First-principles data

Compound & Space group & System & Functional & Remark & Formation energy with Fermi level in mid gap [eV] \\
\hline
Zn4P6ON12 & I-43m & S on N's site, in equilibrium with the phases into which the crystal would decompose & r2SCAN with HSE06 band edges & further charges may be stable & 4.91 \\
GaAl3Sb4 & P-43m & Mg on Ga's site, in the growth that favours it most & r2SCAN+rVV10 with HSE06 band edges & - & 0.38 \\